orthorhombic K2Fe2S3O12 (P212121, #19)
functional: r²SCAN+U
bulk over shear modulus: 2.04
longitudinal sound speed: 5.11 km/s
transverse sound speed: 2.78 km/s
mean sound speed: 3.10 km/s
Debye temperature: 391 K
minimum lattice thermal conductivity: 1.1 W/(m K)